Simulation summary

We ran r2SCAN meta-GGA on AgTbTe<sub>2</sub> [P-42<sub>1</sub>m] and found that its conduction-band density of states effective mass is 0.68 m_0, its density of states effective mass of holes m<sub>dh</sub> is 0.46 m_0, its minimum energy separation to the next conduction band for states near the CBM is 0.12 eV, its electron effective mass in the lightest direction is 0.45 m_0, its electron effective mass in the heaviest direction is 0.56 m_0 and its energy separation between the CBM and the opposite-spin conduction band edge is 0.00 eV. We ran r²SCAN+rVV10 on zircon-type scandium orthovanadate and found that its conduction-band density of states effective mass is 1.13 m_0, its density of states effective mass of holes m<sub>dh</sub> is 4.11 m_0, its minimum energy separation to the next conduction band for states near the CBM is 0.76 eV, its electron effective mass in the lightest direction is 0.91 m_0, its electron effective mass in the heaviest direction is 1.31 m_0 and its energy separation between the CBM and the opposite-spin conduction band edge is 0.00 eV. When MgZn2Se3 [Cc] is calculated with a calculation of effective masses (r²SCAN on HSE06's structure, without spin-orbit coupling), the conduction-band density of states effective mass is 0.16 m_0, the density of states effective mass of holes m<sub>dh</sub> is 2.17 m_0, the mean hole effective mass m<sub>h</sub>* is 0.86 m_0, the minimum energy separation to the next conduction band for states near the CBM is 1.17 eV, the electron effective mass in the lightest direction is 0.16 m_0 and the electron effective mass in the heaviest direction is 0.17 m_0. We ran r²SCAN+rVV10 on CoC2N4H2 [Pnnm] and found that its conduction-band density of states effective mass is 1.46 m_0, its density of states effective mass of holes m<sub>dh</sub> is 3.23 m_0, its minimum energy separation to the next conduction band for states near the CBM is 0.21 eV, its electron effective mass in the lightest direction is 2.24 m_0, its electron effective mass in the heaviest direction is 2.95 m_0 and its energy separation between the CBM and the opposite-spin conduction band edge is 2.49 eV. We ran r2SCAN meta-GGA on Mg<sub>2</sub>BaO<sub>3</sub> [Immm] and found that its conduction-band density of states effective mass is 0.60 m_0, its density of states effective mass of holes m<sub>dh</sub> is 1.30 m_0, its minimum energy separation to the next conduction band for states near the CBM is 2.13 eV, its electron effective mass in the lightest direction is 0.37 m_0, its electron effective mass in the heaviest direction is 0.95 m_0 and its energy separation between the CBM and the opposite-spin conduction band edge is 0.00 eV. We ran a calculation of effective masses (r²SCAN on HSE06's structure, without spin-orbit coupling) on Lu<sub>3</sub>LaS<sub>6</sub> [P2<sub>1</sub>/m] and found that its conduction-band density of states effective mass is 0.77 m_0, its density of states effective mass of holes m<sub>dh</sub> is 0.79 m_0, its mean hole effective mass m<sub>h</sub>* is 0.63 m_0, its minimum energy separation to the next conduction band for states near the CBM is 0.65 eV, its electron effective mass in the lightest direction is 0.42 m_0 and its electron effective mass in the heaviest direction is 1.37 m_0. When LiGeSbSe<sub>3</sub> [P2<sub>1</sub>/c] is calculated with r²SCAN+rVV10, without spin-orbit coupling, at 300 K, the conduction-band density of states effective mass is 0.53 m_0 and the density of states effective mass of holes m<sub>dh</sub> is 0.65 m_0. We ran r²SCAN+rVV10 on GaSiO<sub>3</sub> [P-31m] and found that its conduction-band density of states effective mass is 0.43 m_0, its density of states effective mass of holes m<sub>dh</sub> is 0.88 m_0, its minimum energy separation to the next conduction band for states near the CBM is 1.85 eV, its electron effective mass in the lightest direction is 0.34 m_0, its electron effective mass in the heaviest direction is 0.50 m_0 and its energy separation between the CBM and the opposite-spin conduction band edge is 0.00 eV. We ran r2SCAN meta-GGA on Ba5Sb2O2 [P4/mmm] and found that its conduction-band density of states effective mass is 0.31 m_0, its density of states effective mass of holes m<sub>dh</sub> is 0.60 m_0, its minimum energy separation to the next conduction band for states near the CBM is 0.55 eV, its electron effective mass in the lightest direction is 0.18 m_0, its electron effective mass in the heaviest direction is 0.48 m_0 and its energy separation between the CBM and the opposite-spin conduction band edge is 0.00 eV. When Sc<sub>2</sub>Ba<sub>2</sub>O<sub>5</sub> [Pbam] is calculated with r2SCAN meta-GGA, the conduction-band density of states effective mass is 1.14 m_0, the density of states effective mass of holes m<sub>dh</sub> is 7.78 m_0, the minimum energy separation to the next conduction band for states near the CBM is 0.04 eV, the electron effective mass in the lightest direction is 0.74 m_0, the electron effective mass in the heaviest direction is 1.89 m_0 and the energy separation between the CBM and the opposite-spin conduction band edge is 0.00 eV. When CdSiAsP [I2<sub>1</sub>2<sub>1</sub>2<sub>1</sub>] is calculated with r²SCAN+rVV10, the conduction-band density of states effective mass is 0.36 m_0, the density of states effective mass of holes m<sub>dh</sub> is 0.39 m_0, the minimum energy separation to the next conduction band for states near the CBM is 0.42 eV, the electron effective mass in the lightest direction is 0.29 m_0, the electron effective mass in the heaviest direction is 0.56 m_0 and the energy separation between the CBM and the opposite-spin conduction band edge is 0.00 eV. When Al<sub>2</sub>AuCuO<sub>4</sub> [P-6m2] is calculated with r2SCAN meta-GGA, the conduction-band density of states effective mass is 0.91 m_0, the density of states effective mass of holes m<sub>dh</sub> is 3.86 m_0, the minimum energy separation to the next conduction band for states near the CBM is 1.57 eV, the electron effective mass in the lightest direction is 0.41 m_0, the electron effective mass in the heaviest direction is 1.45 m_0 and the energy separation between the CBM and the opposite-spin conduction band edge is 0.00 eV.